Simulation summary

Task: estimate the r2SCAN+U result for the point defect O_i in Mn2FeSbO6 (P21/c, monoclinic).
Answer: binding energy of an extra oxygen atom to the host lattice -1.07 eV, ΔV_rel(O_i) 10.1 Å3 and O-induced change in net cell magnetic moment (one atom added) 0.00 Bohr magnetons

Task: estimate the r2SCAN result for the (20-21) surface of ScPd6Si4 (P-6m2).
Answer: surface energy per unit area 1.34 J/m2